Calculated properties

Compound & Space group & Functional & Result \\
\hline
CaNiH3BP2O10 & C2/c & r2SCAN+U & mean Bader atomic volume of calcium 12.1 Å³; mean Bader atomic volume of nickel 8.7 Å³; mean Bader atomic volume of hydrogen 1.7 Å³; mean Bader atomic volume of boron 1.1 Å³; mean Bader atomic volume of phosphorus 2.8 Å³; mean Bader atomic volume of oxygen 14.3 Å³ \\
Ba$_2$ThMoO$_6$ & No. 87 & r2SCAN+U & in-plane (ab) electron effective mass 0.75 m0 \\